Calculated properties

Crystal, Symmetry, Functional, Result
V3WRu2, Cmmm, DFT-r2SCAN, reflectance (450 nm) 62 %; reflectance (550 nm) 62 %; reflectance (633 nm) 60 %; reflectance (650 nm) 60 %
SrMn3Al9, C2/m, DFT-r2SCAN, bulk modulus 78 GPa